Crystal; Space group; Theory; Band gap of the paramagnetic state from DMFT [eV]; m*/m_band (DMFT); Coefficient of the T-linear electronic heat capacity per formula unit in DMFT [mJ/(mol K²)]; Largest DMFT instantaneous on-site magnetic moment (z component) [μB]; Largest persistent on-site moment along one axis in the paramagnetic DMFT solution [μB]
Ni₃Ir₁₃; #38; PBEsol+DMFT at 600 K with a fixed double counting, paramagnetic; 0.0; 1.16; 46.7; 1.09; 0.22